DFT results

We ran r2SCAN on hexagonal ruthenium (Ru) in No. 194 ([0001] tensile test at a constant confining pressure of 8 GPa, other stresses relaxed, stress and strain measured from the hydrostatically compressed state) (remark: past the first instability in r2SCAN) and found that its shortest Ru-Ru distance (among the unstrained crystal's neighbours, at the highest stress) is 2.6 Å and its longest Ru-Ru distance (among the unstrained crystal's neighbours, at the highest stress) is 2.91 Å.